Calculated properties

Sr2TaPbO6 (P4/mmm), at 5 GPa / r2SCAN / density of states within about 0.2 eV of the Fermi level 0.049 states/eV per atom
MoN2Ti (#187), uniaxial strain ε = -1.2% along [1-100] / PBE / density of states within about 0.2 eV of the Fermi level 0.585 states/eV per atom / mean Fermi velocity 2.491 10⁵ m/s / energy relative to the unstrained cell 1.943 meV/atom / uniaxial stress, positive in tension -5.253 GPa
NbZr (#65) / r2SCAN / density of states within about 0.2 eV of the Fermi level 1.678 states/eV per atom / mean Fermi velocity 4.212 10⁵ m/s / shear modulus (Hill average) 26.06 GPa / Young's modulus (Hill average) 73.09 GPa / Poisson's ratio (Hill average) 0.402 / longitudinal speed of sound in a polycrystal 4.588 km/s
Nb2W3 (#139) / vdW-DF / density of states within about 0.2 eV of the Fermi level 0.529 states/eV per atom
C2Hf5N3 (#139), uniaxial strain ε = -2.4% along [001] / PBEsol / density of states within about 0.2 eV of the Fermi level 0.229 states/eV per atom / energy relative to the unstrained cell 13.54 meV/atom / uniaxial stress, positive in tension -15.90 GPa
CuInSi (#107) / rev-vdW-DF2 / density of states within about 0.2 eV of the Fermi level 0.414 states/eV per atom
Ru3Ge (Pm-3m), on the lattice of Fe3Ge / PBE / density of states within about 0.2 eV of the Fermi level 1.360 states/eV per atom / mean Fermi velocity 3.126 10⁵ m/s
N5Sc4Y (#139), uniaxial strain ε = +0.5% along [001] / PBEsol / density of states within about 0.2 eV of the Fermi level 0.029 states/eV per atom / energy relative to the unstrained cell 0.298 meV/atom / uniaxial stress, positive in tension 1.766 GPa